famatinite (Cu3S4Sb); BEEF-vdW; average DOS within approximately ±0.4 eV of the Fermi level: 0.375 states/eV per atom
Ag2S2SnTe2Zn (Fmm2, no. 42), Ag_Te⁰ defect, 32-site supercell, all Δμ = 0 relative to the elemental phases; DFT-HSE06 (remark: doubtful: it includes the strain energy of another functional's geometry); defect formation energy: 1.70 eV
GaIn3N5Sc (11-20) surface (R3m, no. 160), 3.4 Å thick layer; HISS; ionization potential (IP): 5.66 eV
Ga2Mg3N8Si3 (P-4, no. 81), Ni_Ga defect (site 1 of 2), 1-in-4 replacement; DFT-PBEsol; ΔE_sub: 3.31 eV
HfTaC2 (R-3m), neutral Ta vacancy, 28-atom cell, from the pure elements; WC (remark: doubtful: it includes the strain energy of another functional's geometry); defect formation energy: 6.57 eV
AgNiPt4 (101) surface (P4/mmm, no. 123), 10.7 Å thick layer; DFT-r2SCAN; magnetic moment per atom: 0.30 μB/atom
HgTe6Zn5 (R3, no. 146), Zn_Te⁰ defect (site 2 of 4), 24-atom supercell; DSH; calculated widest band gap in the vicinity of the Fermi level: 0.546 eV; calculated gap between the highest occupied and lowest unoccupied levels: 0.000 eV
AgInTi (100) surface (C2/m, no. 12), 21.4 Å thick layer; DFT-HSE06; work function: 4.08 eV
Co6Ga5Ge (010) surface (Cmmm, no. 65), 6.0 Å thick layer; DFT-PBEsol; average nearest-neighbor distance ⟨d_NN⟩: 2.406 Å; z_max − z_min of the slab's atomic positions: 4.498 Å; shortest interatomic contact: 2.338 Å
Ca2Ni (Cmcm), (001) surface, 7.9 Å film; HISS (remark: doubtful: it includes the strain energy of another functional's geometry); E_surf: 0.61 J/m2
Ag3AuIn8 (111) surface (Pm-3m, no. 221), 11.4 Å thick layer; HISS (remark: doubtful); work function: 4.13 eV
Co4MnNi8 (C2/m, no. 12); PET-OMat-S (machine-learned potential); heat of formation: -0.01 eV/atom